Calculated properties

Task: estimate the LC-ωPBE result for tetragonal MnGeAs$_{2}$ (space group I$\bar{4}$2d) (at the r2SCAN geometry).
Answer: calculated minimum direct energy gap 6.24 eV